Hg2Zn2O2(SeO4)2·H2O (space group Pbcm)
functional: r2SCAN
number of electrons in occupied 4p states per Se atom: 1.4
normalized first moment of the occupied Se 4p projected density of states about the VBM: -5.63 eV
number of electrons in occupied 2p states per O atom: 5.0
normalized first moment of the occupied O 2p projected density of states about the VBM: -2.76 eV

Pd$_{6}$MgSc (space group P4/mmm)
functional: r2SCAN
distance between the nearest magnesium and palladium atoms: 2.79 Å
first-neighbor distance r(Pd–Pd): 2.79 Å
distance between the nearest scandium and palladium atoms: 2.79 Å

La$_{4}$NS$_{3}$Cl$_{3}$ (space group P6$_{3}$mc)
functional: r2SCAN
mean Bader effective charge Q$_{B}$ of La: 1.97 e
mean Bader effective charge Q$_{B}$ of N: -1.67 e
mean Bader effective charge Q$_{B}$ of S: -1.29 e
mean Bader effective charge Q$_{B}$ of Cl: -0.79 e

CuMoF6 (space group I4/mmm)
functional: r2SCAN+U
VB effective density of states at 300 K: 9.1e+20 per cm³
splitting between the top valence band and the next same-spin band: 0.00 eV
ΔE to VB top of opposite spin: 0.24 eV

Fe$_{2}$CuSe$_{4}$ (space group Fd-3m)
functional: r2SCAN
reflectivity (450 nm): 40 %
reflectivity (550 nm): 40 %
reflectivity (633 nm): 39 %
reflectivity (650 nm): 38 %

BaIr2Al5 (space group Immm), 193Ir Mössbauer spectrum
functional: r2SCAN
Ir Mössbauer isomer shift with respect to iridium metal: 1.23 mm/s

CoMnYSi$_{2}$ (space group I-4m2)
functional: r2SCAN
electronic DOS at the Fermi energy: 0.52 per eV per atom

RhPd$_{2}$S$_{2}$ (space group Ibam)
functional: r2SCAN
absorptive part of the interband relative permittivity at 0.5 eV: 26
absorptive part of the interband relative permittivity at 0.75 eV: 28
absorptive part of the interband relative permittivity at 1 eV: 33
absorptive part of the interband relative permittivity at 1.25 eV: 28
absorptive part of the interband relative permittivity at 1.5 eV: 26
absorptive part of the interband relative permittivity at 2 eV: 23